We ran GGA-PBEsol on ZnHg2MgTe2S2 (space group Fmm2, orthorhombic) and found that its incompressibility is 50 GPa.

When InGa6P7 (space group I-4m2) is calculated with GGA-PBEsol, the incompressibility is 82 GPa.

When MgCd4Te5 (space group I-4) is calculated with PET-OMat-S (machine-learned potential), the incompressibility is 35 GPa.

When Sr2AuAs (strontium gold arsenide) (space group R3m, rhombohedral) is calculated with GGA-PBEsol, the incompressibility is 32 GPa.

When Nb3CN2 (space group Cm, monoclinic) is calculated with PET-OMAD-S (machine-learned potential), the incompressibility is 287 GPa.

We ran r2SCAN+D3(BJ) on Cu2Br3Cl (space group Pm, monoclinic) (remark: doubtful) and found that its incompressibility is 20 GPa.

When Ca2MgS3 (calcium magnesium sulfide) (space group P-3m1, trigonal) is calculated with PET-OMAD-S (machine-learned potential), the incompressibility is 64 GPa.

We ran GGA-PBEsol on Ba2SrNBi (space group P4/mmm, tetragonal) and found that its incompressibility is 42 GPa.